Computed values

gaseous ZrCpCl3⁻, doublet, anion of: trichloro(cyclopentadienyl)zirconium / ωB97X-D3(BJ) / largest Cl-Zr-Cp angle 131 degrees